Calculated properties

DFT (r2SCAN) predicts that Mn₂Ba₂O₅ (space group C2) has a largest altermagnetic splitting between spin-up and spin-down bands of 0.20 eV, an avg. altermagnetic splitting ΔE_avg of 0.039 eV and an altermagnetic (AM) stabilisation energy ΔE = min(E_non-AM) − min(E_AM) of 7.9 meV per magnetic atom. DFT (r2SCAN) predicts that BiMn₂Sb (space group Pmmn) has a maximum local moment m_max of 4.00 μ_B, a saturation magnetic polarisation J_s of 0.98 T, an abs(P(E_F)) of 7 % and a lowest energy among non-FM spin configurations, referenced to FM of 74 meV per magnetic atom. DFT (r2SCAN) predicts that Pd₅Mn₃ (space group Cmmm) has a stabilisation energy of spiral magnetic order with respect to the lowest-energy collinear order of 0.0 meV per magnetic atom, a proportion of the spin-twist energy penalty cancelled by competing interactions of 5 %, an angular deviation δθ from collinearity for the nearest twisted spin pair in the magnetic spiral of 0.00 ° and a twist rate of the spin spiral of 0 ° per nm. DFT (r2SCAN) predicts that the (100) surface of W2Mo2CH2 (space group Pbam) has a work function φ of 4.71 eV. DFT (r2SCAN) gives orthorhombic VTbO₃ (remark: not an altermagnet, but too close in energy to one to be ranked) a current spin polarization P (maximized over direction) of 0.00 %, a largest altermagnetic splitting between spin-up and spin-down bands of 0.00 eV and an avg. altermagnetic splitting ΔE_avg of 0.000 eV. DFT (r2SCAN) predicts that VH (space group I-4m2) has a maximum local moment m_max of 1.04 μ_B, a saturation magnetic polarisation J_s of 0.00 T, an abs(P(E_F)) of 0.00 % and a lowest energy among non-FM spin configurations, referenced to FM of -62.7 meV per magnetic atom. DD-r2SCANH with spin-orbit coupling gives OsSbSe (space group P21/c) a lowest direct band-to-band transition energy minus band gap in DD-r2SCANH of 0.21 eV. DFT (r2SCAN) gives AuZnF₃ (space group Pmma) a volumetric mass density of 7.16 g/cc, a ΔE vs. competing phases of 126 meV per atom and a cohesive energy of the solid of 3.26 eV per atom.